{"formula": "CoSi2", "sg": "Fm-3m", "case": "neutral Si vacancy, removed Si referred to the pure element", "xc": "PBEsol on rescaled r²SCAN geometries", "remark": "not checked against measurements", "formation energy [eV]": 2.59}